Within HSE06 on r2SCAN geometries, a Zn atom (bonded to 4 O; 3.09 Å from the defect) at an O vacancy holding one H (charge +1; as H on metal; the missing O was bonded to 1 In and 2 Zn; nearest metals Zn at 1.5 Å, Zn at 1.6 Å, In at 2.5 Å, Ga at 2.9 Å and Zn at 3.4 Å) in InGaZnO<sub>4</sub> in a low-density amorphous state at 5.53 g/cm³ (remark: such values missed their lab check; a learned potential made the glass; the sign means little, as η is near 1) is found to have a ⁶⁷Zn NQCC (C_Q) of -12.7 MHz.